Computed values

tetragonal Pd₉TaMg₂ (space group P4/mmm, no. 123)
functional: r2SCAN+D3(BJ)-ATM
D(E) averaged from about 0.4 eV below to about 0.4 eV above E_F: 0.658 states/eV per atom

monoclinic InSbSTe₂ (space group Pm, no. 6), sheet, 1 layer
functional: r2SCAN+D3(BJ)
calculated min. direct gap: 1.060 eV